Task: estimate the ωB97X-D3(BJ) result for gaseous PF2Cl⁺ (doublet, cation of: chlorodifluorophosphine).
Answer: Hirshfeld charge on the P atom 0.72 e, Hirshfeld charge on each F atom 0.01 e, Hirshfeld charge on the Cl atom 0.26 e, Hirshfeld spin population on the P atom 0.62, Hirshfeld spin population on each F atom 0.09 and Hirshfeld spin population on the Cl atom 0.20

Task: estimate the ωB97X-D3(BJ) result for gaseous PFCl2⁻ (doublet, anion of: dichlorofluorophosphine).
Answer: Hirshfeld charge on the P atom 0.09 e, Hirshfeld charge on the F atom -0.17 e, Hirshfeld charge on each Cl atom -0.46 e, Hirshfeld spin population on the P atom 0.80, Hirshfeld spin population on the F atom 0.08 and Hirshfeld spin population on each Cl atom 0.06